## (111) face of bare gold, ordered monolayer of the alcohol C4H10O (R-OH → RO* + ½ H2, R = butyl), 3.92 molecules/nm², 2 per cell
rev-vdW-DF2 results
remark: not checked against measurements; without the herringbone reconstruction
energy of reaction per attached molecule starting from the unfunctionalised substrate and the gas (negative if downhill): 0.57 eV
reaction energy per unit area relative to the uncoated surface and gas-phase molecules (negative = favorable): 2.2 eV/nm²
Φ_bare: 5.49 eV

## (111) face of bare nickel, ordered monolayer of the carboxylic acid C5H10O2 (R-COOH → RCOO* + ½ H2, R = butyl), 4.81 molecules/nm², 1 per cell
optB88-vdW on rev-vdW-DF2 geometries results
remark: not checked against measurements
energy of reaction per attached molecule starting from the unfunctionalised substrate and the gas (negative if downhill): -1.39 eV

## adsorbate-free ZrN(100), ordered monolayer of the amine C12H27N (R-NH2 → RNH2*, R = dodecyl), 3.82 molecules/nm², 2 per cell
r2SCAN+rVV10 on rev-vdW-DF2 geometries results
remark: not checked against measurements
energy of reaction per attached molecule starting from the unfunctionalised substrate and the gas (negative if downhill): -2.02 eV
Φ_bare: 2.29 eV

## (111) face of bare platinum, ordered monolayer of the alkyne C10H18 (R-C≡CH → RCC* + ½ H2, R = octyl), 3.75 molecules/nm², 1 per cell
r2SCAN+rVV10 on rev-vdW-DF2 geometries results
remark: not checked against measurements
energy of reaction per attached molecule starting from the unfunctionalised substrate and the gas (negative if downhill): -2.15 eV
Φ_bare: 5.85 eV